Calculated properties

- 4H-SiC (P63mc), C on Si's site next to Sc on Si's site, 4H polytype, charge 0, spin 1/2, on the hexagonal site of Si and the quasi-cubic site of Si, about Cs symmetry, nucleus: C with 3 C at 1.41 to 1.55 Å, part of the defect, 2.74 Å from the atom with the most spin: HSE06 smallest-magnitude principal value of the ¹³C hyperfine tensor 4.20 MHz, A(¹³C) principal value (second largest in magnitude) 10.2 MHz, ¹³C hyperfine principal value A_zz (largest in magnitude) 10.7 MHz, core contribution to A_iso(¹³C) 3.89 MHz